Simulation summary

gas-phase dissociation SiH2(NMe3) → SiH(NMe3) + H by B2GP-PLYP-D3(BJ)//ωB97X-D3(BJ) (remark: not checked against measurements) → BDE at 0 K 3.24 eV